First-principles data

| formula | method | remark | result |
|---|---|---|---|
| splitting of surface-bound PO into adsorbed oxygen and phosphorus atoms on Mo(110) | harmonic transition-state theory on r²SCAN+rVV10//rev-vdW-DF2 | the same calculation in rev-vdW-DF2 missed its lab check on barriers | log10 k$_{fwd}$ (s⁻¹) at 200 °C 11.3; log10 k$_{fwd}$ (s⁻¹) at 300 °C 11.6; log10 k$_{fwd}$ (s⁻¹) at 400 °C 11.9; log10 k$_b$ (s⁻¹ per site, unit coverages) at 300 °C -5.5 |
| surface reaction CH$_3$C(CH$_3$)O(ads) + O(ads) → CH$_3$C(CH$_2$)O(ads) + OH(ads) on Ru(0001) | harmonic transition-state theory on RPBE//rev-vdW-DF2 | the barrier may be too low, as DFT didn't follow the whole path | log10 of the forward reaction rate per site in s⁻¹ at unit coverages and 200 °C 6.1; log10 of the forward reaction rate per site in s⁻¹ at unit coverages and 300 °C 7.4; log10 of the forward reaction rate per site in s⁻¹ at unit coverages and 400 °C 8.3; log10 k$_b$ (s⁻¹ per site, unit coverages) at 300 °C 8.6 |